Q: What does HSE06 on r2SCAN geometries give for an O atom (bonded to 3 Ga at 1.83 to 1.95 Å) in amorphous InGaZnO4 of low density (5.24 g/cm³) (defect-free, quenched sample 1) (remark: such values missed their lab check; a learned potential made the glass)?
A: The nuclear quadrupole coupling constant C_Q of ¹⁷O is 4.33 MHz.